Simulation summary

compound; space group; case; functional; remark; rigid work of separation (both faces together, unrelaxed) [J/m²]
TaN; No. 225; decohesion between adjacent (100) planes, interlayer spacing 2.20 Å at the cut, mixed Ta/N termination on both faces; PBEsol on rescaled r²SCAN geometries; "not checked against measurements; may be of another magnetic state; in r2SCAN the structure is unstable, or nearly so, even before it's strained; the slab has begun to turn into another phase"; 3.90